- PdIn2I8 (C2/m): HSE calculated lowest direct bandgap 2.02 eV